{"formula": "HfZr2Se6", "sg": "R-3", "case": "sheet, 2 layers", "xc": "PBE+D3(BJ)", "average nearest-neighbor distance [Å]": 2.673, "geometric thickness (center to center of the outermost atoms) [Å]": 9.263, "mean spacing of neighbouring layers [Å]": 6.075}
{"formula": "CoNiSi2", "sg": "P21", "case": "(001) surface, 8.8 Å film", "xc": "DFT-PBEsol", "average nearest-neighbor distance [Å]": 2.290, "distance between the top and bottom atomic planes of the slab [Å]": 7.362, "separation of the closest pair of atoms [Å]": 2.264}
{"formula": "Cd2ZnSe3(100)", "sg": "I-4m2", "case": "d_slab = 4.3 Å", "xc": "DFT-PBE", "average nearest-neighbor distance [Å]": 2.505, "distance between the top and bottom atomic planes of the slab [Å]": 2.597, "separation of the closest pair of atoms [Å]": 2.397}
{"formula": "Pd2Si (palladium silicide)", "sg": "P-62m", "case": "(10-10) facet, d_slab = 16.8 Å", "xc": "DFT-PBEsol", "average nearest-neighbor distance [Å]": 2.427, "distance between the top and bottom atomic planes of the slab [Å]": 15.23, "separation of the closest pair of atoms [Å]": 2.352}
{"formula": "TaN (tantalum nitride)", "case": "(11-20)-oriented film, t ≈ 7 Å, outermost Ta atoms replaced with V", "xc": "DFT-PBE", "average nearest-neighbor distance [Å]": 2.103, "geometric thickness (center to center of the outermost atoms) [Å]": 5.484, "first-neighbor distance from a substitutional site to the film's host atoms [Å]": 1.973}
{"formula": "Hf2ReS3Se3", "case": "ultrathin sheet", "xc": "DFT-PBEsol", "average nearest-neighbor distance [Å]": 2.459, "geometric thickness (center to center of the outermost atoms) [Å]": 3.229, "a [Å]": 5.891, "average bond length from Hf to its 6 closest atoms [Å]": 2.594, "average bond length from Re to its 6 closest atoms [Å]": 2.454}
{"formula": "GaAlO3(11-20)", "sg": "R3c", "case": "d_slab = 7.3 Å", "xc": "DFT-PBEsol", "average nearest-neighbor distance [Å]": 1.846, "distance between the top and bottom atomic planes of the slab [Å]": 6.851, "separation of the closest pair of atoms [Å]": 1.759}
{"formula": "PbZrBr6", "sg": "P312", "case": "ultrathin sheet, 3L", "xc": "r2SCAN+D3(BJ)", "average nearest-neighbor distance [Å]": 2.685, "geometric thickness (center to center of the outermost atoms) [Å]": 15.72, "mean spacing of neighbouring layers [Å]": 6.310}
{"formula": "HfPtSi2(100)", "sg": "Pmn21", "case": "d_slab = 4.1 Å", "xc": "DFT-PBE", "average nearest-neighbor distance [Å]": 2.507, "distance between the top and bottom atomic planes of the slab [Å]": 2.351, "separation of the closest pair of atoms [Å]": 2.429}
{"formula": "Bi3Sb3Se3Te5S", "case": "ultrathin sheet", "xc": "DFT-PBEsol", "average nearest-neighbor distance [Å]": 2.903, "geometric thickness (center to center of the outermost atoms) [Å]": 7.192, "a [Å]": 7.213, "average bond length from Te to its 3 closest atoms [Å]": 2.987, "average bond length from S to its 3 closest atoms [Å]": 2.718}
{"formula": "rock-salt nickel oxide(110)", "case": "d_slab = 8.6 Å", "xc": "DFT (LDA)", "remark": "doubtful", "average nearest-neighbor distance [Å]": 1.951, "distance between the top and bottom atomic planes of the slab [Å]": 7.083, "separation of the closest pair of atoms [Å]": 1.873}
{"formula": "Ni2SiGe", "sg": "Pmc21", "case": "(010) surface, 11.3 Å film", "xc": "DFT-PBEsol", "average nearest-neighbor distance [Å]": 2.279, "distance between the top and bottom atomic planes of the slab [Å]": 9.910, "separation of the closest pair of atoms [Å]": 2.209}